Q: What does r2SCAN give for the Au_Pt defect in PtBaSi3 in I4mm (site fraction 1/5)?
A: The lattice parameter a is 4.450 Å, the unit-cell edge length c is 10.06 Å, the average distance from the dopant site to its 5 nearest neighbors is 2.599 Å and the volume change per atom is 1.016 %.

Q: What does r2SCAN give for the S_F defect (site 1 of 3) in MnSrF5 in C2/c (site fraction 1/20) (remark: not the ground state)?
A: The substitutional energy is 4.18 eV.